monoclinic PbAs2O4 [P2_1/c, No. 14]; r²SCAN shifted to the HSE06 gap; zero-frequency electronic refractive index: 2.01; optical dielectric constant: 4.03; refractive index at 589 nm: 2.07; double refraction at long wavelengths: 0.056; birefringence (λ = 589 nm): 0.060; Abbe number Vd: 24
tetragonal InMnLiCl6 [P4_2nm, No. 102]; r²SCAN+U shifted to the HSE06 gap; zero-frequency electronic refractive index: 1.83; optical dielectric constant: 3.34; refractive index at 589 nm: 1.87; double refraction at long wavelengths: 0.026; birefringence (λ = 589 nm): 0.025; Abbe number Vd: 31
cubic Pa2BaN4 [Fd-3m, No. 227]; r²SCAN shifted to the HSE06 gap; zero-frequency electronic refractive index: 2.53; optical dielectric constant: 6.42; refractive index at 589 nm: 2.68; Abbe number Vd: 13; absorption threshold for vertical transitions at α = 1 μm⁻¹: 3.65 eV; calculated optical absorption onset relative to Eg: 0.22 eV
NaLi3Np2S6 [C2/m]; r²SCAN shifted to the HSE06 gap; zero-frequency electronic refractive index: 2.39; optical dielectric constant: 5.72; refractive index at 589 nm: 2.65; double refraction at long wavelengths: 0.212; birefringence (λ = 589 nm): 0.317; absorption threshold for vertical transitions at α = 1 μm⁻¹: 2.21 eV